Calculated properties

a-InGaZnO4 cooled at a rate of 270 × 10¹² K/s, O atom (bonded to 1 In and 2 Ga; 2.44 Å from the defect) at an O vacancy holding one H (charge -1; as H on metal; the missing O was bonded to 1 In, 1 Ga and 1 Zn; nearest metals Zn at 1.5 Å, Ga at 2.0 Å, In at 2.8 Å, In at 3.2 Å and Ga at 3.3 Å); r²SCAN (remark: such values missed their lab check; a learned potential made the glass; it may ionize in a larger cell; metals trap two of the electrons, and in HSE06 such forms are almost never as stable as charge +1); ¹⁷O quadrupolar coupling constant C_Q 5.42 MHz; quadrupolar asymmetry parameter ηQ 0.85
amorphous In-Ga oxide (In:Ga = 1:5), O atom (bonded to 3 Ga; 2.60 Å from the defect) at an O vacancy holding two H (charge +2; as one H on metal and a hydroxyl; the missing O was bonded to 3 Ga; nearest metals Ga at 2.0 Å, Ga at 2.2 Å, Ga at 2.6 Å, Ga at 3.2 Å and Ga at 3.4 Å); LAK on r2SCAN geometries (remark: such values missed their lab check; a learned potential made the glass); ¹⁷O quadrupolar coupling constant C_Q 5.24 MHz
amorphous In-Ga-Zn-O (In:Ga:Zn = 4:2:3), O atom (bonded to 2 In, 1 Ga and 1 Zn at 1.93 to 2.17 Å), quenched structure 6, no defects; r2SCAN with semicore states (remark: such values missed their lab check; a learned potential made the glass; the sign means little, as η is near 1); ¹⁷O quadrupolar coupling constant C_Q 2.36 MHz
amorphous In-Zn oxide (In:Zn = 1:1), O atom (bonded to 2 In and 2 Zn; 3.19 Å from the defect) at an O vacancy holding one H (charge -1; as H on metal; the missing O was bonded to 2 In and 1 Zn; nearest metals In at 1.6 Å, In at 1.8 Å, Zn at 2.3 Å, In at 3.2 Å and In at 3.3 Å); HSE06 on r2SCAN geometries (remark: such values missed their lab check; a learned potential made the glass; the structure isn't a minimum in HSE06; it may ionize in a larger cell; metals trap two of the electrons, and in HSE06 such forms are almost never as stable as charge +1; the sign means little, as η is near 1); ¹⁷O quadrupolar coupling constant C_Q 2.06 MHz
amorphous In-Ga-Zn-O (In:Ga:Zn = 2:2:1), O atom (bonded to 1 In, 2 Ga and 1 Zn; to 1 In, 1 Ga and 1 Zn without the defect; 3.81 Å from the defect) at interstitial H (charge +1; as a hydroxyl; nearest metals Ga at 2.3 Å, Ga at 2.3 Å, Zn at 2.4 Å, Zn at 2.5 Å and In at 2.6 Å); r²SCAN (remark: such values missed their lab check; a learned potential made the glass; includes a lasting rearrangement of the glass); ¹⁷O quadrupolar coupling constant C_Q -3.26 MHz; quadrupolar asymmetry parameter ηQ 0.77
amorphous In-Ga-Zn-O (In:Ga:Zn = 2:1:1), O atom (bonded to 4 In at 2.13 to 2.22 Å), quenched structure 4, no defects; r2SCAN with semicore states (remark: such values missed their lab check; a learned potential made the glass); ¹⁷O quadrupolar coupling constant C_Q 1.41 MHz
amorphous In-Ga-Zn-O (In:Ga:Zn = 1:3:2), O atom (bonded to 1 In and 2 Ga; 3.39 Å from the defect) at an O vacancy holding one H (charge +1; as H on metal; the missing O was bonded to 3 Ga; nearest metals Ga at 1.7 Å, Ga at 1.9 Å, Ga at 2.0 Å, Zn at 3.5 Å and Zn at 3.5 Å); r²SCAN (remark: such values missed their lab check; a learned potential made the glass; the sign means little, as η is near 1); ¹⁷O quadrupolar coupling constant C_Q 3.67 MHz; quadrupolar asymmetry parameter ηQ 0.98